Calculated properties

Within r²SCAN+rVV10, monoclinic BaAgSbSe3 [C2/c, No. 15] is found to have an average Bader volume per Ag atom of 22.6 Å3, an average Bader volume per Ba atom of 27.4 Å3, an average Bader volume per Sb atom of 26.6 Å3 and an average Bader volume per Se atom of 32.9 Å3.
Within DFT (r2SCAN), orthorhombic Fe2Pt5Ge [Pbam, No. 55] is found to have an average Bader volume per Fe atom of 9.7 Å3, an average Bader volume per Pt atom of 17.2 Å3 and an average Bader volume per Ge atom of 11.5 Å3.
monoclinic Ba2AgCo3F12 [C2/m, No. 12] was studied in r²SCAN+U, where its average Bader volume per Ag atom equals 18.1 Å3, its average Bader volume per Ba atom equals 25.2 Å3, its average Bader volume per Co atom equals 8.6 Å3 and its average Bader volume per F atom equals 13.2 Å3.
Within r²SCAN+rVV10, trigonal KPbMgCl6 [P-31c, No. 163] is found to have an average Bader volume per K atom of 21.6 Å3, an average Bader volume per Pb atom of 20.3 Å3, an average Bader volume per Mg atom of 5.5 Å3 and an average Bader volume per Cl atom of 34.6 Å3.
Within DFT (r2SCAN), HoRu2SiC [Cmcm] is found to have an average Bader volume per Ho atom of 14.7 Å3, an average Bader volume per Ru atom of 17.1 Å3, an average Bader volume per Si atom of 13.1 Å3 and an average Bader volume per C atom of 12.0 Å3.
Within DFT (r2SCAN), Ruddlesden-Popper Ca3Ti2O7 is found to have an average Bader volume per Ca atom of 11.7 Å3, an average Bader volume per Ti atom of 6.7 Å3 and an average Bader volume per O atom of 13.5 Å3.
Within DFT (r2SCAN), orthorhombic Ti12PtSn3 [Pmmm, No. 47] is found to have an average Bader volume per Ti atom of 13.8 Å3, an average Bader volume per Pt atom of 28.9 Å3 and an average Bader volume per Sn atom of 28.2 Å3.
Within DFT (r2SCAN), tetragonal BaRhSiN [P4/nmm, No. 129] is found to have an average Bader volume per Ba atom of 24.9 Å3, an average Bader volume per Rh atom of 20.8 Å3, an average Bader volume per Si atom of 8.9 Å3 and an average Bader volume per N atom of 19.1 Å3.
Within DFT (r2SCAN), TiRh3 [Pm-3m] is found to have an average Bader volume per Ti atom of 8.9 Å3 and an average Bader volume per Rh atom of 15.6 Å3.
Sr3In2O5Br2 [I4/mmm] was studied in r²SCAN+rVV10, where its average Bader volume per Sr atom equals 17.8 Å3, its average Bader volume per In atom equals 11.6 Å3, its average Bader volume per O atom equals 14.8 Å3 and its average Bader volume per Br atom equals 33.6 Å3.
orthorhombic yttrium pentaphosphate was studied in DFT (r2SCAN), where its average Bader volume per Y atom equals 12.3 Å3, its average Bader volume per P atom equals 2.9 Å3 and its average Bader volume per O atom equals 15.7 Å3.
Within DFT (r2SCAN), orthorhombic SrCu [Pnma, No. 62] is found to have an average Bader volume per Sr atom of 23.9 Å3 and an average Bader volume per Cu atom of 32.6 Å3.